DFT results

mBEEF run on tetragonal Pt4Sc5Zn(101) surface [P4/mmm], film 13.0 angstroms in thickness finished: work function = 3.93 eV
DFT-PBEsol run on Ti4Ir3 [P63/m], (0001) surface, 11.0 Å film finished: work function = 4.36 eV
DFT-HSE06 run on NbW4Mo [P3m1], (11-20) surface, 9.0 Å film finished: work function = 4.74 eV
DFT (LDA) run on orthorhombic AuMgSr(001) surface [Pnma], film 8.9 angstroms in thickness finished: work function = 1.76 eV
DFT-r2SCAN run on Co6Ga5Al [Cmmm], (010) surface, 18.1 Å film finished: work function = 4.92 eV
DFT-r2SCAN run on tetragonal GaLa3O(110) surface [P4/mmm], film 8.0 angstroms in thickness finished: work function = 2.73 eV
DFT-r2SCAN run on L21 GaNi2Ti(110) surface, film 6.2 angstroms in thickness finished: work function = 4.24 eV
DFT-r2SCAN run on monoclinic C2Mo2NbW(001) surface [P21], film 6.1 angstroms in thickness finished: work function = 3.92 eV
DFT-HSE06 run on tetragonal PdPt2(110) surface [I4/mmm], film 5.9 angstroms in thickness finished: work function = 5.50 eV
HSE12s run on tetragonal In2SnSrZn(100) surface [I4mm], film 4.7 angstroms in thickness finished: work function = 3.95 eV
DFT-r2SCAN run on L12 TaIr3 [Pm-3m], (311) surface, 7.0 Å film finished: work function = 4.70 eV
r2SCAN+D3(BJ) run on cubic MgTiZn2(110) surface [Fm-3m], film 11.1 angstroms in thickness finished: work function = 4.41 eV